DFT results

* NiMoCl6 (space group R-3, No. 148), double counting: following, kelvin: 600: PBEsol+DMFT at 600 K magnetic ions' share of the states at the poorer edge of that gap 0.00 %